{"formula": "gas-phase formation of WBr₃I₂ and HBr from WBr₄I and HI by protonolysis", "xc": "ωB97X-D3(BJ)", "W–Br interatomic distance for the bond that reacts in the first reactant [Å]": 2.37, "W-Br Mayer BO (reacting bond, reactant 1)": 1.21, "Hirshfeld charge of W in the first reactant [e]": 0.35, "d(H–I) of the reacting bond in the second reactant [Å]": 1.61, "Mayer bond index for the H-I bond that reacts in the second reactant": 0.99}